We ran LAK on r²SCAN geometries on a Ga atom (bonded to 4 O; 3.27 Å from the defect) at an O vacancy holding one H (charge +1; as H on metal; the missing O was bonded to 3 In and 1 Ga; nearest metals Ga at 1.9 Å, In at 2.2 Å, In at 2.4 Å, In at 2.6 Å and Ga at 3.6 Å) in amorphous InGaZnO4 (remark: such values missed their lab check; a learned potential made the glass) and found that its quadrupole coupling C_Q of ⁷¹Ga is 12.6 MHz.

We ran HSE06 on r²SCAN geometries on a Ga atom (bonded to 4 O; 3.37 Å from the defect) at interstitial H (charge +1; as a hydroxyl; nearest metals Zn at 2.5 Å, In at 2.6 Å, Ga at 2.6 Å, In at 3.3 Å and Ga at 3.4 Å) in amorphous In-Ga-Zn oxide (In:Ga:Zn = 4:2:3) (remark: such values missed their lab check; a learned potential made the glass; includes a lasting rearrangement of the glass) and found that its quadrupole coupling C_Q of ⁷¹Ga is -22.4 MHz.

When a Ga atom (bonded to 5 O; 3.13 Å from the defect) at an O vacancy (charge 0; the missing O was bonded to 3 Ga; nearest metals Ga at 1.5 Å, Ga at 1.7 Å, Ga at 2.3 Å, Ga at 3.1 Å and Zn at 3.1 Å) in amorphous In-Ga-Zn oxide (In:Ga:Zn = 1:4:1) is calculated with DFT (r2SCAN) (remark: such values missed their lab check; a learned potential made the glass), the quadrupole coupling C_Q of ⁷¹Ga is 18.0 MHz and the field-gradient asymmetry η is 0.77.

When a Ga atom (bonded to 4 O at 1.82 to 1.92 Å) in In-Ga-O in the amorphous phase (In:Ga at. ratio 1:1) (quenched sample no. 4, free of defects) is calculated with r²SCAN with semicore states (remark: such values missed their lab check; a learned potential made the glass), the quadrupole coupling C_Q of ⁷¹Ga is -12.0 MHz.

We ran DFT (r2SCAN) on a Ga atom (bonded to 4 O; 2.83 Å from the defect) at interstitial H (charge -1; as a hydroxyl; nearest metals Zn at 2.5 Å, Zn at 2.6 Å, Zn at 2.7 Å, Ga at 2.8 Å and Ga at 2.8 Å) in a-In–Ga–Zn–O with cation ratio In:Ga:Zn = 1:3:6 (remark: such values missed their lab check; a learned potential made the glass; metals trap two of the electrons, and in HSE06 such forms are almost never as stable as charge +1) and found that its quadrupole coupling C_Q of ⁷¹Ga is 11.3 MHz and its field-gradient asymmetry η is 0.68.

We ran LAK on r²SCAN geometries on a Ga atom (bonded to 4 O at 1.77 to 1.88 Å) (the higher in coupling of 2 such) in Ga-Zn-O in the amorphous phase (Ga:Zn at. ratio 5:1) (quenched sample no. 2, free of defects) (remark: such values missed their lab check; a learned potential made the glass) and found that its quadrupole coupling C_Q of ⁷¹Ga is -20.5 MHz.

When a Ga atom (with a share of the trapped electrons; neighbours O at 1.88, 1.91 and 2.11 Å; nearest metal Ga at 2.44 Å; 1.47 Å from the defect) at an O vacancy (charge 0; the missing O was bonded to 3 Ga; nearest metals Ga at 1.5 Å, Ga at 1.8 Å, Ga at 2.1 Å, Ga at 3.2 Å and Ga at 3.5 Å) in In-Ga-O in the amorphous phase (In:Ga at. ratio 1:5) is calculated with DFT (r2SCAN) (remark: such values missed their lab check; a learned potential made the glass; the sign means little, as η is near 1), the quadrupole coupling C_Q of ⁷¹Ga is -34.0 MHz and the field-gradient asymmetry η is 0.95.

We ran LAK on r²SCAN geometries on a Ga atom (neighbours O at 1.88, 1.89, 1.92 and 2.00 Å; H at 1.70 Å; nearest metal Zn at 3.02 Å; 1.7 Å from the defect) at an O vacancy holding one H (charge -1; as H on metal; the missing O was bonded to 2 In and 2 Ga; nearest metals In at 2.0 Å, In at 2.3 Å, Ga at 2.3 Å, Ga at 2.3 Å and In at 2.9 Å) in a-In–Ga–Zn–O with cation ratio In:Ga:Zn = 3:2:1 (remark: such values missed their lab check; a learned potential made the glass; it may ionize in a larger cell; metals trap two of the electrons, and in HSE06 such forms are almost never as stable as charge +1) and found that its quadrupole coupling C_Q of ⁷¹Ga is 18.0 MHz and its field-gradient asymmetry η is 0.34.

We ran LAK on r²SCAN geometries on a Ga atom (bonded to 4 O at 1.81 to 1.86 Å) (the higher in coupling of 2 such) in non-crystalline Ga2O3 (quenched sample no. 4, free of defects) (remark: such values missed their lab check; a learned potential made the glass) and found that its quadrupole coupling C_Q of ⁷¹Ga is 9.7 MHz.

We ran r²SCAN with semicore states on a Ga atom (bonded to 4 O at 1.79 to 1.86 Å) in a-In–Ga–Zn–O with cation ratio In:Ga:Zn = 10:1:1 (quenched sample no. 1, free of defects) (remark: such values missed their lab check; a learned potential made the glass) and found that its quadrupole coupling C_Q of ⁷¹Ga is -19.5 MHz.

When a Ga atom (bonded to 4 O; 2.73 Å from the defect) at interstitial H (charge +1; as a hydroxyl; nearest metals Ga at 2.4 Å, Ga at 2.5 Å, Ga at 2.5 Å, Ga at 2.7 Å and In at 3.2 Å) in a-In–Ga–Zn–O with cation ratio In:Ga:Zn = 1:3:2 is calculated with DFT (r2SCAN) (remark: such values missed their lab check; a learned potential made the glass), the quadrupole coupling C_Q of ⁷¹Ga is 18.4 MHz and the field-gradient asymmetry η is 0.36.

When a Ga atom (bonded to 4 O at 1.82 to 1.89 Å) in a-In–Ga–Zn–O with cation ratio In:Ga:Zn = 3:1:2 (quenched sample no. 7, free of defects) is calculated with LAK on r²SCAN geometries (remark: such values missed their lab check; a learned potential made the glass), the quadrupole coupling C_Q of ⁷¹Ga is 8.5 MHz.

When a Ga atom (bonded to 6 O; to 5 O without the defect; 2.59 Å from the defect) at an O vacancy holding two H (charge +2; as one H on metal and a hydroxyl; the missing O was bonded to 3 In; nearest metals In at 1.8 Å, In at 2.2 Å, In at 2.3 Å, In at 3.7 Å and In at 3.7 Å) in In-Ga-O in the amorphous phase (In:Ga at. ratio 3:1) is calculated with LAK on r²SCAN geometries (remark: such values missed their lab check; a learned potential made the glass), the quadrupole coupling C_Q of ⁷¹Ga is 17.5 MHz.